Calculated properties

- a free-standing (100) film of 6 cation layers cut from α-PbO2-type (Pbcn) TiO2, indexed on a 4.5 × 5.5 × 4.9 Å cell, bare: LDA on r2SCAN+rVV10 geometries (remark: not checked against measurements) specific surface energy (mean of both faces) 1.5 J/m^2, magnitude of the vacuum potential step across the slab 0.00 eV
- a free-standing (001) film of 4 cation layers cut from antipolar orthorhombic (Pbca) Hf0.5Zr0.5O2, indexed on a 10.0 × 5.2 × 5.1 Å cell, Hf and Zr in alternate planes, bare: LDA on r2SCAN+rVV10 geometries (remark: not checked against measurements) specific surface energy (mean of both faces) 2.0 J/m^2, E_rel (reference: bulk monoclinic P21/c) 844.8 meV per cation, parent-crystal ΔE vs. bulk monoclinic (P21/c) 27.2 meV per cation, magnitude of the vacuum potential step across the slab 0.00 eV
- a free-standing (100) film of 2 cation layers cut from polar orthorhombic (Pca21) ZrO2, polar axis c, with 2 H2O taken up on each face per 26 Å² cell: r2SCAN on r2SCAN+rVV10 geometries (remark: the same calculation in r2SCAN+rVV10 missed its lab check) specific surface energy (mean of both faces, relative to the crystal and free H2O at 0 K) -0.1 J/m^2
- slab model of the orthorhombic Pca21 HfO2 (011) surface (free-standing, 8 cation layers), c as the polar axis, biaxial strain of +3%, OH⁻/H⁺ adsorbed on the positive/negative polar surfaces, 1 each per 39 Å²: PBEsol on r2SCAN+rVV10 geometries (remark: not checked against measurements) specific surface energy (mean of both faces, relative to the equally strained crystal and free H2O at 0 K) 1.2 J/m^2, energy relative to the bulk monoclinic (P21/c) phase without strain and free H2O at 0 K 485.7 meV per cation, bulk energy change from the unstrained monoclinic (P21/c) phase to the parent crystal at the slab's strain 124.7 meV per cation
- TiN in Fm-3m, (112) surface, unreconstructed, vicinal to N-ended (111), lowest-energy edge termination in PBEsol at midway chemical potentials, whose least coordinated atom is N with 3 neighbours, with 0.33 fewer N atoms per period than the crystal and its terraces would have: RPBE on rescaled PBEsol geometries (remark: not checked against measurements) specific surface energy (chemical potentials midway between the pure elements' limits) 2.3 J/m^2
- unsupported (010) nanosheet of 9 cation layers taken from the θ polymorph of Al2O3 (C2/m), indices defined for lattice constants 11.8, 2.9, 5.6 Å, nothing adsorbed: r2SCAN+rVV10 (remark: not checked against measurements) specific surface energy (mean of both faces) 2.3 J/m^2, energy relative to the bulk α (corundum, R-3c) phase 578.0 meV per cation, energy of the crystal that it was cut from relative to the bulk α (corundum, R-3c) phase 76.9 meV per cation, magnitude of the vacuum potential step across the slab 0.00 eV
- TaSi2 in P6422, (10-11)-oriented surface, outer planes as cut: TaSi/Ta/TaSi/Si at depths of 0.0/0.6/1.2/1.7 Å: rev-vdW-DF2 (remark: not checked against measurements) specific surface energy (at mid-range chemical potentials) 2.9 J/m^2, specific surface energy (Si-poor limit) 2.8 J/m^2, specific surface energy (Si-rich limit) 3.0 J/m^2